Simulation summary

Task: estimate the ωB97M-V/SMD//B3LYP-D4 result for the first transition state in the aqueous cleavage of the Si-O bond of Si(OH)2-O in the ring Si(OH)2O(Si(OH)2O)2 (a cluster model of strained SiO2) by acid hydrolysis with H3O⁺ (3 further explicit waters, etchant at 1 mol/L, associative path; at this point: Si-O forms).
Answer: bond order (Wiberg) of the Si–O linkage to the departing fragment 0.65, IAO atomic charge at the Si centre 1.92 e, leaving-oxygen IAO charge -1.03 e and Wiberg bond order (WBO) of the forming silicon–oxygen bond 0.22

Task: estimate the ωB97M-V/SMD//B3LYP-D4 result for the fourth transition state in the aqueous cleavage of the Si-O bond of SiF3-OSi(NH2)3 (a cluster model of silicon oxynitride) by water (helped by H3PO4) (3 further explicit waters, etchant at 1 mol/L, associative path; at this point: H transfer).
Answer: bond order (Wiberg) of the Si–O linkage to the departing fragment 0.48, IAO atomic charge at the Si centre 1.93 e and leaving-oxygen IAO charge -0.99 e

Task: estimate the ωB97M-V/SMD//B3LYP-D4 result for the first transition state in the aqueous cleavage of the Si-O bond of Si(OH)3-OSiF3 (a cluster model of SiO2) by H3PO4 (3 further explicit waters, etchant at 1 mol/L, associative path; at this point: Si-O forms).
Answer: bond order (Wiberg) of the Si–O linkage to the departing fragment 0.58, IAO atomic charge at the Si centre 1.91 e, leaving-oxygen IAO charge -1.03 e and Wiberg bond order (WBO) of the forming silicon–oxygen bond 0.21

Q: What does ωB97M-V/SMD//B3LYP-D4 give for the first transition state in the aqueous cleavage of the Si-O bond of Si-OH at a corner of the cage Si4O6, whose other corners bear H (a cluster model of SiO2) by F⁻ (3 further explicit waters, etchant at 1 mol/L, associative path; at this point: Si-F forms)?
A: The bond order (Wiberg) of the Si–O linkage to the departing fragment is 0.82, the IAO atomic charge at the Si centre is 1.91 e, the leaving-oxygen IAO charge is -0.89 e and the Wiberg bond order (WBO) of the forming silicon–fluorine bond is 0.14.